Simulation summary

Calculations on a C atom (bonded to H and 2 C; one of 4 alike) of intact adsorbed MgCp2 on amorphous SiO2 bearing 4.1 OH groups per square nanometer (adsorbate coverage of 0.69 per nm²) with r2SCAN on r2SCAN+rVV10 geometries (remark: one small patch, and a learned potential made the glass; the surface is metastable, as it has a lower form; partly dissociated, with a bond stretched by over 18%) yield a Q_Bader of C (ground state) of -0.15 e. With HISS, we obtain for interstitial H near the Al2O3/In0.5Ga0.5As(110) interface (0.1 Å into the amorphous Al2O3 from interface 2, the lower (110) face of In0.5Ga0.5As against Al2O3, bonded to 1 As at charge +1, bonded to 1 As at charge -1) (remark: one site in one model; shallow levels aren't counted) a preferred charge state in the p-type limit (Fermi level at the In0.5Ga0.5As VBM) of 1 e and a stable charge state for the Fermi level at the In0.5Ga0.5As conduction band minimum of -1 e. Calculations on an O atom (bonded to 2 Ga; 3.20 Å from the defect) at an O vacancy holding two H (charge 0; as two H on metals; the missing O was bonded to 3 Ga; nearest metals Ga at 1.9 Å, Ga at 1.9 Å, Ga at 2.1 Å, Ga at 3.1 Å and Ga at 3.6 Å) in amorphous ternary oxide containing indium and gallium in a mole ratio of 1 to 5 with HSE06 on r2SCAN geometries (remark: such values missed their lab check; a learned potential made the glass) yield an electric quadrupole coupling constant C_Q of the O-17 nucleus of 5.86 MHz. With PBEsol ΔSCF on r2SCAN+rVV10 geometries, we obtain for an N atom (in a molecule with no bond to the surface; bonded to 3 H; accepting an H bond from O, donating an H bond to O) of intact adsorbed NH3 on Si(100)-(2×1) with every dimer capped by one OH and one H, the OH groups aligned on one side of the row (adsorbate coverage of 0.85 per nm²) (remark: the surface is metastable, as it has a lower form) a BE(N 1s) relative to E_vac of the surface prior to adsorption (single-line experimental calibration) of 404.12 eV. Calculations on CO adsorbed on Al-terminated γ-TiAl(110) precovered with 13.9 N per nm² (1.37 nm² cell) with rev-vdW-DF2 (remark: the surface itself rearranges; the layer rearranges into a higher form than its reference, and a lower one may exist; the layer has a lower arrangement that the search missed; may include a further rebuilding of the surface) yield a work function change upon adsorption, ΔΦ of 0.01 eV and a highest adsorbate normal-mode frequency (harmonic approximation) of 820 cm⁻¹. With DFT (PBEsol), we obtain for the band of the bend of SH bonded to Ge (the lower in wavenumber of 2 such; one mode per cell) at the reacting site before the step S-H* + SiMe3(NMe2) → S-SiMe3* + HNMe2 on Ge(100)-(2×1) surface made up of H–Ge–Ge–SH dimers with all SH groups on one side of the row (A_cell = 1.3 nm²) a band position (harmonic approximation) of 663 cm⁻¹. With DFT (PBEsol), we obtain for the band of the Zr-O stretch of OH bonded to Zr (one mode per cell) at the reacting site after the step O-HfCl3* + H2O → O-HfCl2(OH)* + HCl (earlier: HfCl4 binds at O-H and loses Cl as HCl) on hydroxylated m-ZrO2(-111) surface at a bridging OH coverage of 4.5 nm⁻² (A_cell = 1.3 nm²) (remark: not checked against measurements; the product may have lower forms; less sure, as it couples to atoms that were held) an infrared intensity per cell for polarization perpendicular to the surface of 26 km/mol. Calculations on an N-site dangling bond with two Si back-bonds occupied by Se instead of N, near the Si4O5N2/Si(001) interface (d_int = 3.7 Å (in a-Si4O5N2, from interface #2)) with HSE06 hybrid DFT (remark: one site in one model) yield an integrated spin density in charge state 0 of 0.00 μB, a nearest-neighbor distance of the Se atom, to Si, charge state 0 of 2.223 Å and a q_IAO(Se), charge state 0 of -0.34 e.